compound	system	functional	remark	d(H_ads–Si_surf), shortest [Å]	vertical distance of the precursor's Ru above the undisturbed layer's highest heavy atom [Å]	q_Bader of the adsorbed molecule [e]
amorphous SiO₂ surface with an OH density of 4.1 nm⁻²	tricarbonyl(trimethylenemethane)ruthenium adsorbed on a full inhibitor layer of tris(dimethylamino)(methyl)silane (bound by SiMe(NMe2)3 + H* → SiC5H15N2* + C2H7N; 1.4 per nm²), 1.45 nm² of surface per supercell	r2SCAN+rVV10	one patch of a glass that a learned potential made; the slab has a lower form	2.98	0.8	-0.01